{"compound": "rock-salt TaC", "space_group": "Fm-3m", "method": "GGA-PBE", "Fermi-level density of states [states/eV per atom]": 0.317, "mean magnitude of the group velocity on the Fermi surface [10⁵ m/s]": 9.914}
{"compound": "Cs2HgBiF6", "space_group": "Fm-3m", "system": "external pressure of 4 GPa", "method": "GGA-PBEsol", "Fermi-level density of states [states/eV per atom]": 0.324}
{"compound": "MnS", "space_group": "P63/mmc", "system": "+1.12% shear strain between [1-100] and [0001]", "method": "GGA-PBEsol", "Fermi-level density of states [states/eV per atom]": 0.041, "highest spin moment of any atom [μ_B]": 3.893, "experiment": "unstrained MnS (α, Fm-3m): ordered moment = 5 μB (for Mn, 4.2 K)"}
{"compound": "LaTiO3", "space_group": "I4/mcm", "method": "GGA-PBE", "Fermi-level density of states [states/eV per atom]": 0.506}
{"compound": "YInN2", "space_group": "P4/mmm", "method": "LDA+SOC", "Fermi-level density of states [states/eV per atom]": 0.028}
{"compound": "Ta2VC3", "space_group": "P-3m1", "method": "r²SCAN", "remark": "doubtful", "Fermi-level density of states [states/eV per atom]": 0.375}
{"compound": "L12 MnNi3", "space_group": "Pm-3m", "system": "+0.5% biaxial strain in the (111) plane", "method": "GGA-PBE", "Fermi-level density of states [states/eV per atom]": 0.920, "mean magnitude of the group velocity on the Fermi surface [10⁵ m/s]": 2.600, "spin polarisation in the vicinity of the Fermi level [%]": 3.43, "highest spin moment of any atom [μ_B]": 3.036, "experiment": "unstrained MnNi3 (Pm-3m): ordered moment = 3.2 μB (for Mn, ordered alloy)"}
{"compound": "NiCu", "space_group": "I41/amd", "method": "GGA-PBE", "Fermi-level density of states [states/eV per atom]": 1.038, "mean magnitude of the group velocity on the Fermi surface [10⁵ m/s]": 1.942}
{"compound": "YHfC2", "space_group": "R-3m", "system": "on the lattice of YNbC2", "method": "GGA-PBEsol", "Fermi-level density of states [states/eV per atom]": 0.429, "mean magnitude of the group velocity on the Fermi surface [10⁵ m/s]": 6.445}
{"compound": "TiS2", "space_group": "Fm-3m", "system": "external pressure of 4 GPa", "method": "GGA-PBE", "Fermi-level density of states [states/eV per atom]": 1.222, "mean magnitude of the group velocity on the Fermi surface [10⁵ m/s]": 2.275}
{"compound": "Mn3Co3AsP2", "space_group": "P-62m", "system": "+4.5% shear strain between [1-100] and [11-20]", "method": "PW91", "Fermi-level density of states [states/eV per atom]": 0.526, "spin polarisation in the vicinity of the Fermi level [%]": -32.60, "highest spin moment of any atom [μ_B]": 2.879}
{"compound": "In3Sn", "space_group": "C2/m", "method": "GGA-PBEsol", "remark": "doubtful", "Fermi-level density of states [states/eV per atom]": 0.434}
{"compound": "PdCu3", "space_group": "Pm-3m", "system": "using the AuCu3 cell parameters", "method": "r2SCAN+SOC", "remark": "doubtful", "Fermi-level density of states [states/eV per atom]": 0.425, "mean magnitude of the group velocity on the Fermi surface [10⁵ m/s]": 6.525}
{"compound": "ScN", "space_group": "Fm-3m", "method": "LDA", "Fermi-level density of states [states/eV per atom]": 0.034}
{"compound": "Heusler MgNi2In", "space_group": "Fm-3m", "system": "+1.5% biaxial (001) strain at constant perpendicular cell length", "method": "GGA-PBEsol", "Fermi-level density of states [states/eV per atom]": 0.618, "mean magnitude of the group velocity on the Fermi surface [10⁵ m/s]": 5.752}
{"compound": "VMoSe3S", "space_group": "P3m1", "method": "optB86b-vdW", "Fermi-level density of states [states/eV per atom]": 0.260, "spin polarisation in the vicinity of the Fermi level [%]": -25.67, "highest spin moment of any atom [μ_B]": 0.797}
{"compound": "Ba2CuTe3", "space_group": "P-6", "method": "GGA-PBE", "Fermi-level density of states [states/eV per atom]": 1.482}
{"compound": "CuBiH4", "space_group": "Cmmm", "method": "LDA", "Fermi-level density of states [states/eV per atom]": 0.213}
{"compound": "SnAu", "space_group": "P63/mmc", "method": "WC", "Fermi-level density of states [states/eV per atom]": 0.424}
{"compound": "CuZnGaSb2", "space_group": "Pmmm", "method": "LDA", "remark": "doubtful", "Fermi-level density of states [states/eV per atom]": 0.441}
{"compound": "RuNiAl2", "space_group": "P4/mmm", "method": "LDA", "Fermi-level density of states [states/eV per atom]": 0.340, "mean magnitude of the group velocity on the Fermi surface [10⁵ m/s]": 5.485}
{"compound": "Sn3Ge5", "space_group": "Cm", "method": "r²SCAN", "Fermi-level density of states [states/eV per atom]": 0.037}
{"compound": "Zr3NiSi4", "space_group": "Pm", "system": "external pressure of 7.5 GPa", "method": "GGA-PBE", "Fermi-level density of states [states/eV per atom]": 0.557}
{"compound": "RuCoPtSi6", "space_group": "I4mm", "method": "GGA-PBE", "Fermi-level density of states [states/eV per atom]": 0.384}
{"compound": "NbSiC2", "space_group": "P63mc", "method": "r²SCAN", "Fermi-level density of states [states/eV per atom]": 0.393}
{"compound": "PdNiSi", "space_group": "F-43m", "method": "vdW-DF-cx", "Fermi-level density of states [states/eV per atom]": 0.582, "mean magnitude of the group velocity on the Fermi surface [10⁵ m/s]": 6.929}
{"compound": "Ta3NbC4", "space_group": "Pm-3m", "method": "GGA-PBE", "Fermi-level density of states [states/eV per atom]": 0.351}
{"compound": "Bi2RuFeO6", "space_group": "R3", "system": "+3% isotropic strain within the (0001) plane", "method": "TPSS", "Fermi-level density of states [states/eV per atom]": 0.625, "spin polarisation in the vicinity of the Fermi level [%]": 27.33, "highest spin moment of any atom [μ_B]": 3.718}
{"compound": "Li2PdIn", "space_group": "F-43m", "system": "using the Li2PdAl cell parameters", "method": "vdW-DF2", "Fermi-level density of states [states/eV per atom]": 0.361, "mean magnitude of the group velocity on the Fermi surface [10⁵ m/s]": 9.001}
{"compound": "3C-Ag", "method": "GGA-PBEsol", "Fermi-level density of states [states/eV per atom]": 0.265, "mean magnitude of the group velocity on the Fermi surface [10⁵ m/s]": 14.21, "shear modulus (VRH average) [GPa]": 35.07, "E_VRH [GPa]": 95.77, "elastic stiffness coefficient c12 [GPa]": 106.1, "elastic stiffness coefficient c44 [GPa]": 53.44, "experiment": "shear modulus = 27 GPa, Young's modulus = 80 GPa (bulk), C12 = 93 GPa (cubic, single crystal, 298 K, adiabatic), C44 = 46 GPa (fcc, single crystal)"}
{"compound": "Ti3NiSi4", "space_group": "Pm", "system": "at 7.5 GPa", "method": "optB88-vdW", "Fermi-level density of states [states/eV per atom]": 0.474}
{"compound": "Ni2AgSn", "space_group": "Fm-3m", "system": "+0.8% isotropic strain within the (111) plane", "method": "r²SCAN", "Fermi-level density of states [states/eV per atom]": 0.536, "mean magnitude of the group velocity on the Fermi surface [10⁵ m/s]": 6.579, "strain energy per atom [meV atom⁻¹]": 1.558, "average in-plane normal stress (+ tensile, − compressive) [GPa]": 2.123}